Calculated properties

Q: What does GGA-PBE give for the (11-20) surface of SrZn2As2 (space group P-3m1) (6.4 Å film)?
A: The nearest-neighbor distance averaged over all atoms is 2.620 Å, the film thickness (nucleus to nucleus) is 4.521 Å and the min. internuclear distance is 2.480 Å.

Q: What does GGA-PBEsol give for the (111) facet of L12 Au$_{3}$Ni (film 4.6 angstroms in thickness)?
A: The nearest-neighbor distance averaged over all atoms is 2.651 Å, the film thickness (nucleus to nucleus) is 2.455 Å and the min. internuclear distance is 2.651 Å.

Q: What does GGA-PBEsol give for the (11$\bar{2}$0) facet of OTi (space group P$\bar{6}$m2) (film 8.4 angstroms in thickness)?
A: The nearest-neighbor distance averaged over all atoms is 2.065 Å, the film thickness (nucleus to nucleus) is 6.784 Å and the min. internuclear distance is 1.981 Å.

Q: What does GGA-PBEsol give for a slab cut parallel to the (111) plane of Ac$_{3}$La (t ≈ 9 Å, outermost Ac atoms replaced with Sc)?
A: The nearest-neighbor distance averaged over all atoms is 3.378 Å, the thickness d from the bottommost to the topmost atom is 5.730 Å and the distance from a substituted site to the nearest host atom in the film is 3.237 Å.

Task: estimate the r²SCAN result for the (11$\bar{2}$0) facet of HgMgSe$_{2}$ (space group R3m) (film 8.6 angstroms in thickness).
Answer: nearest-neighbor distance averaged over all atoms 2.552 Å, film thickness (nucleus to nucleus) 7.135 Å and min. internuclear distance 2.515 Å

Q: What does GGA-PBE give for the (010) surface of BeNi3Al2 (space group Cmmm) (6.0 Å film)?
A: The nearest-neighbor distance averaged over all atoms is 2.344 Å, the film thickness (nucleus to nucleus) is 4.176 Å and the min. internuclear distance is 2.232 Å.

Q: What does GGA-PBE give for the (10-10) surface of NiAs-type CrSb (space group P63/mmc) (10.4 Å film)?
A: The nearest-neighbor distance averaged over all atoms is 2.725 Å, the film thickness (nucleus to nucleus) is 9.294 Å and the min. internuclear distance is 2.715 Å.

Task: estimate the GGA-PBE result for the (001) facet of MoW (space group Imma) (film 18.0 angstroms in thickness).
Answer: nearest-neighbor distance averaged over all atoms 2.708 Å, film thickness (nucleus to nucleus) 15.61 Å and min. internuclear distance 2.649 Å